With r2SCAN+rVV10//PBE0-D3(BJ), we obtain for the gas-phase reaction Ru(C2H5)Cp(CO)2 → Ru(C2H5)(CO)2 + Cp (remark: not checked against measurements) an enthalpy of reaction at 298 K of 364.7 kJ/mol.